Calculated properties

Cr3AlB4 [Pmmm] / DFT-r2SCAN (remark: only rough, in a semimetal) / Ep,mid/Ep,max of the three principal plasma energies: 0.90
Nb₂W₃ [I4/mmm] / r²SCAN+rVV10 / Ep,mid/Ep,max of the three principal plasma energies: 1 / flat-surface solar absorptance: 35 % / visible light transmission (VLT) at 10 nm film thickness: 19 % / plasmonic quality factor −ε1/ε2 at 633 nm: 0.13 / R(633 nm): 59 % / reflectance contrast between polarisations at 633 nm: 0 points
Ge₁₀Li₈Pr₇ [Cmmm] / DFT-r2SCAN / Ep,mid/Ep,max of the three principal plasma energies: 0.73 / flat-surface solar absorptance: 53 % / visible light transmission (VLT) at 10 nm film thickness: 26 % / plasmonic quality factor −ε1/ε2 at 633 nm: 0.00 / R(633 nm): 47 % / reflectance contrast between polarisations at 633 nm: 7 points
NTi₃Zr [Cmcm] / DFT-r2SCAN / Ep,mid/Ep,max of the three principal plasma energies: 0.68 / flat-surface solar absorptance: 42 % / visible light transmission (VLT) at 10 nm film thickness: 20 % / plasmonic quality factor −ε1/ε2 at 633 nm: 0.00 / R(633 nm): 58 % / reflectance contrast between polarisations at 633 nm: 10 points
IrTa₈ [I4/mmm] / r²SCAN+rVV10 / Ep,mid/Ep,max of the three principal plasma energies: 0.67 / flat-surface solar absorptance: 35 % / visible light transmission (VLT) at 10 nm film thickness: 20 % / plasmonic quality factor −ε1/ε2 at 633 nm: 0.24 / R(633 nm): 62 % / reflectance contrast between polarisations at 633 nm: 2 points
Cu₂GeHgTe₄ [I4̄] / DFT-r2SCAN (remark: only rough, in a semimetal) / Ep,mid/Ep,max of the three principal plasma energies: 0.99
BaPd₂Sn [Pmmn] / DFT-r2SCAN / Ep,mid/Ep,max of the three principal plasma energies: 0.87 / flat-surface solar absorptance: 43 % / visible light transmission (VLT) at 200 nm film thickness: 0.00 % / plasmonic quality factor −ε1/ε2 at 555 nm: 0.36 / R(555 nm): 54 % / reflectance contrast between polarisations at 555 nm: 14 points
Ni3Sn4 [C2/m] / DFT-r2SCAN / Ep,mid/Ep,max of the three principal plasma energies: 0.88 / flat-surface solar absorptance: 40 % / visible light transmission (VLT) at 10 nm film thickness: 22 % / plasmonic quality factor −ε1/ε2 at 633 nm: 0.06 / R(633 nm): 57 % / reflectance contrast between polarisations at 633 nm: 5 points